DFT results

BaAg2GeSeS3 (P1) by r2SCAN and r2SCAN+rVV10 (remark: signs depend on the cell's orientation) → r43 (electronic contribution) -0.96 pm/V, r53 (electronic contribution) -0.49 pm/V, r11 (electronic contribution) 1.38 pm/V, r22 (electronic contribution) 0.99 pm/V, r62 (electronic contribution) -0.53 pm/V, r21 (electronic contribution) -0.60 pm/V
orthorhombic copper thiogallate (CuGaS2) (Pmn21, #31), electrons as charge carriers by HSE06 + spin-orbit coupling → Seebeck coefficient S at T = 600 K and doping concentration 1e+18 cm⁻³ -369 μV K⁻¹, Seebeck coefficient S at T = 600 K and doping concentration 1e+19 cm⁻³ -185 μV K⁻¹, Seebeck coefficient S at T = 600 K and doping concentration 1e+20 cm⁻³ -67 μV K⁻¹
monoclinic KEuPdO3 (C2/m, #12) by r²SCAN (remark: may be too low, without LO-TO splitting) → ω_max 724 cm-1
rhombohedral TlTbSe2 (R-3m, #166), absolute temperature 300 K by r2SCAN+rVV10 → phonon frequency below which 50% of the heat is carried 37 cm-1, phonon frequency below which 90% of the heat is carried 143 cm-1
A-type thulium monosilicate, absolute temperature 300 K by r²SCAN → lattice heat conductivity 3.7 W/(m K), lattice thermal conductivity κ_l in the absence of isotopic disorder 3.7 W/(m K), lattice thermal conductivity κ_L for 100 nm grains 2.6 W/(m K), phonon thermal diffusivity D_ph 1.5 mm²/s, C_V/V 2.48 MJ/(m³ K), C_v-weighted anharmonic phonon linewidth as % of frequency 2.0
orthorhombic Ba6TeS4 (Cmcm, #63), absolute temperature 300 K by r2SCAN+rVV10 → wavenumber below which modes carry 50% of the heat in a polycrystal with 100 nm grains 49 cm-1, wavenumber below which modes carry 90% of the heat in a polycrystal with 100 nm grains 78 cm-1
monoclinic InGa2Sb3 (Cc, #9), absolute temperature 600 K by r2SCAN+rVV10 → 3rd-order/2nd-order force ratio in percent for thermal displacements with classical statistics 25, percent 4-phonon contribution to τ⁻¹ of heat-carrying phonons 23, off-diagonal contribution to lattice thermal conductivity in percent 3
hexagonal Sr3AlN3 (P63/m, #176), absolute temperature 600 K by r²SCAN → κ_L ∥ a (within one 100 nm grain) 1.6 W/(m K), lattice contribution to the thermal conductivity along b within one grain of size 100 nm 1.6 W/(m K), phonon thermal conductivity in the c direction inside one 100 nm grain 2.4 W/(m K)
β-zirconium nitride iodide by r2SCAN + spin-orbit coupling (remark: The undoped crystal's own electrons and holes change the coefficient by 10 μV/K or more up to 10¹⁸ per cm³ at 600 K and up to 10¹⁹ at 900 K, and the second set's often at heavier doping and lower temperature too. Those values hang on the gap, and on giving electrons and holes the same relaxation time. r2SCAN usually makes a gap too narrow. HSE06 gives these bands a gap of 1.07 eV) → intrinsic S at room temperature (DOS scattering model) 843 μV K⁻¹, intrinsic S at T = 600 K (DOS scattering model) 365 μV K⁻¹, intrinsic S at T = 900 K (DOS scattering model) 202 μV K⁻¹
γ-tantalum oxide nitride by r²SCAN → % change in a per 1% change in cell volume 0.37, percentage b-axis strain at 1% volumetric strain 0.31, Δc/c_0 in percent at a ΔV/V_0 of 1% 0.30
LiNbO3-type magnesium metastannate by r²SCAN (remark: signs depend on the cell's orientation) → r13 (electronic contribution) 0.07 pm/V, r22 (electronic contribution) -0.44 pm/V, r33 (electronic contribution) 1.07 pm/V, r51 (electronic contribution) 0.07 pm/V
β-gallium sesquiselenide (Cc, #9), holes by HSE06 + spin-orbit coupling → Seebeck coefficient S at room temperature and doping concentration 1e+18 cm⁻³ 483 μV K⁻¹, Seebeck coefficient S at room temperature and doping concentration 1e+19 cm⁻³ 291 μV K⁻¹, Seebeck coefficient S at room temperature and doping concentration 1e+20 cm⁻³ 131 μV K⁻¹, Seebeck coefficient S at room temperature and doping concentration 1e+21 cm⁻³ 50 μV K⁻¹
orthorhombic BaLaCuS3 (Pnma, #62) by r2SCAN+rVV10 → F_vib(50 K) 30 meV per atom, F_vib(100 K) 26 meV per atom, F_vib(200 K) 5 meV per atom, F_vib(298 K) -26 meV per atom, F_vib(600 K) -164 meV per atom, F_vib(1000 K) -407 meV per atom
chalcopyrite cadmium germanium diarsenide, holes by HSE06 + spin-orbit coupling → maximum PF/τ at room temperature 6.4 ×10¹⁰ W/(m K² s), maximum PF/τ at 600 K 23 ×10¹⁰ W/(m K² s), maximum PF/τ at 900 K 45 ×10¹⁰ W/(m K² s)
FeGa2Se4 (P-42m) by r2SCAN and PBEsol+U → highest longitudinal-optic (LO) polar mode frequency 289 cm-1
orthorhombic Mo2CoB2 (Immm, #71) by r²SCAN → Mo root mean square displacement (1D RMSD) at 0 K 0.029 Å, Co root mean square displacement (1D RMSD) at 0 K 0.036 Å, B root mean square displacement (1D RMSD) at 0 K 0.055 Å
LiCo2O4 (P2/m) by r2SCAN+U → F_vib(50 K) 80 meV per atom, F_vib(100 K) 80 meV per atom, F_vib(200 K) 75 meV per atom, F_vib(298 K) 64 meV per atom, F_vib(600 K) -2 meV per atom, F_vib(1000 K) -144 meV per atom
Sr2ZnBiSb (Cmc21) by r2SCAN+rVV10 and r2SCAN (remark: signs depend on the cell's orientation) → d15 -2.5 pC/N, d24 -13.3 pC/N, d31 -11.5 pC/N, d32 -27.0 pC/N, d33 58.2 pC/N
chalcopyrite silver indium ditelluride, absolute temperature 300 K by r2SCAN+rVV10 → phonon frequency below which 50% of the heat is carried 16 cm-1, phonon frequency below which 90% of the heat is carried 62 cm-1
MgZn2P2 (P-3m1), electrons by HSE06 + spin-orbit coupling → maximum power factor per unit relaxation time (PF/τ) for Seebeck magnitudes ≥ 100 μV/K at room temperature 13 ×10¹⁰ W/(m K² s), maximum power factor per unit relaxation time (PF/τ) for Seebeck magnitudes ≥ 100 μV/K at 600 K 52 ×10¹⁰ W/(m K² s)
tetragonal Pt12Si5 (I4/m, #87), inner-shell 2p electrons of Si atoms, reference: silicon, in space group 227 by r²SCAN → binding energy relative to the Fermi level 100.22 eV, core-level binding energy shift 1.43 eV, initial-state CLS 1.58 eV, final-state contribution to the core-level shift -0.15 eV
hexagonal silver aluminium oxide (AgAlO2) (P63/mmc, #194), absolute temperature 600 K by r²SCAN → 3rd-order/2nd-order force ratio in percent for thermal displacements with classical statistics 21, percent 4-phonon contribution to τ⁻¹ of heat-carrying phonons 17, off-diagonal contribution to lattice thermal conductivity in percent 2
Li4(BH4)(NH2)3 (I213), holes by r2SCAN + spin-orbit coupling (remark: The holes are so heavy that they may hop rather than move in bands, which the calculation assumes) → maximum PF/τ at room temperature 5.0 ×10¹⁰ W/(m K² s), maximum PF/τ at 600 K 6.6 ×10¹⁰ W/(m K² s), maximum PF/τ at 900 K 6.7 ×10¹⁰ W/(m K² s)
tetragonal Ba4Zr3O10 (I4/mmm, #139) by r²SCAN (remark: without LO-TO splitting) → highest optical phonon frequency at Γ 697 cm-1
monoclinic Be2Ge2As3P (C2, #5), absolute temperature 300 K by r²SCAN → 3rd-order/2nd-order force ratio in percent for thermal displacements with classical statistics 15, percent 4-phonon contribution to τ⁻¹ of heat-carrying phonons 5, off-diagonal contribution to lattice thermal conductivity in percent 0.00
tetragonal Sr4BiNTe (I4mm, #107), holes by r2SCAN + spin-orbit coupling (remark: The undoped crystal's own electrons and holes change the coefficient by 10 μV/K or more up to 10¹⁸ per cm³ at 900 K, and the second set's often at heavier doping and lower temperature too. Those values hang on the gap, and on giving electrons and holes the same relaxation time. r2SCAN usually makes a gap too narrow. HSE06 gives these bands a gap of 0.94 eV) → Seebeck coefficient S at T = 900 K and doping concentration 1e+18 cm⁻³ 282 μV K⁻¹, Seebeck coefficient S at T = 900 K and doping concentration 1e+19 cm⁻³ 405 μV K⁻¹, Seebeck coefficient S at T = 900 K and doping concentration 1e+20 cm⁻³ 229 μV K⁻¹, Seebeck coefficient S at T = 900 K and doping concentration 1e+21 cm⁻³ 107 μV K⁻¹
monoclinic MgAsS3 (C2/m, #12), absolute temperature 600 K by r2SCAN+rVV10 → lattice thermal conductivity κ_L in the a direction 4.5 W/(m K), LTC along the b-axis 4.2 W/(m K), c-axis lattice thermal conductivity 1.4 W/(m K)
trigonal Ge2Sb2Se5 (P-3m1, #164) by r2SCAN + spin-orbit coupling (remark: The undoped crystal's own electrons and holes change the coefficient by 10 μV/K or more up to 10²⁰ per cm³ at 300 K, up to 10²⁰ at 600 K and up to 10²⁰ at 900 K, and the second set's often at heavier doping and lower temperature too. Those values, of which some even have their sign reversed, hang on the overlap, and on giving electrons and holes the same relaxation time. r2SCAN can close a real gap. HSE06 gives these bands no gap) → S (undoped, 300 K) -3 μV K⁻¹, S (undoped, 600 K) -19 μV K⁻¹, S (undoped, 900 K) -29 μV K⁻¹
trigonal CdCo2F6 (P-31m, #162), absolute temperature 300 K by r2SCAN+U → κ_L ∥ a (within one 100 nm grain) 3.9 W/(m K), lattice contribution to the thermal conductivity along b within one grain of size 100 nm 3.9 W/(m K), phonon thermal conductivity in the c direction inside one 100 nm grain 3.4 W/(m K)
SrAl2Se4 (Cccm) by r²SCAN → fixed-lattice dE_CBM/dT at room temperature -0.26 meV/K, conduction band edge shift due to zero-point motion in a fixed cell -58 meV, conduction band edge shift at room temperature (fixed lattice) -110 meV
GaSiAsTe (P3m1) by r2SCAN and r2SCAN+rVV10 → static relative permittivity 11
YBi3S6 (P21/m) by HSE → high-frequency dielectric constant 9.22, RI 3.04, birefringence Δn 0.171, electronic zero-frequency reflectivity R(0) 0.255, optical polarizability 43.8 Å³ per formula unit